DFT results

When Ga2Al5Sb7 [R3m] is calculated with optB88-vdW (remark: doubtful: it includes the strain energy of another functional's geometry), the formation energy is -0.24 eV/atom.
When SrYCuS2Se [Cmcm] is calculated with PET-OMat-S (machine-learned potential), the formation energy is -1.64 eV/atom.
We ran PET-MAD-S 1.6 (machine-learned potential) on Li8Ba2Bi3Sb [Pm] and found that its formation energy is -0.85 eV/atom.
When ScAl2B6 [P6/mmm] is calculated with LDA, the formation energy is -0.37 eV/atom.
When Rb2VSeCl5 [I4mm] is calculated with r²SCAN, the formation energy is -1.61 eV/atom.
We ran r²SCAN+SOC on Ag3In5 [Pmmm] and found that its formation energy is 0.03 eV/atom.
We ran PET-MAD-S 1.6 (machine-learned potential) on Ag9Cu [Pmmm] and found that its formation energy is 0.04 eV/atom.
We ran MACE-MPA-0 (machine-learned potential) on Pb2HgZnS4 [R3m] and found that its formation energy is -0.37 eV/atom.
When Ti4C5 [I4/m] is calculated with PET-OMAD-S (machine-learned potential), the formation energy is -0.06 eV/atom.
We ran PBEsol on BeHgGe2As4 [I-42m] and found that its formation energy is -0.02 eV/atom.
We ran LDA on RhNi [I41/amd] (remark: doubtful: it includes the strain energy of another functional's geometry) and found that its formation energy is 0.03 eV/atom.
We ran PBEsol on LaIrGaSi [Cmcm] and found that its formation energy is -0.89 eV/atom.
We ran r²SCAN+D3(BJ) on VPt3Se6Te2 [P3m1] (remark: doubtful: it includes the strain energy of another functional's geometry) and found that its formation energy is -0.50 eV/atom.
When V3Re4Si [Pmmm] is calculated with MACE-MPA-0 (machine-learned potential), the formation energy is -0.32 eV/atom.
We ran PBEsol on Ti5Ni3 [P4/mmm] and found that its formation energy is -0.31 eV/atom.
When In2Al2P3Sb [R3m] is calculated with OFR2 (remark: doubtful: it includes the strain energy of another functional's geometry), the formation energy is -0.33 eV/atom.